Computed values

At the DFT (r2SCAN) level, rutile GeO2 (P42/mnm) with Mo on 2.08% of the Ge sites (7.5×10²⁰ cm⁻³) (periodic array of neutral dopants, at the undoped r2SCAN lattice, no spin-orbit coupling) (remark: not checked against measurements) shows a fraction of the conduction band edge state on molybdenum of 0.3 % and an exchange splitting of the conduction band minimum (minority minus majority spin) of 0.007 eV.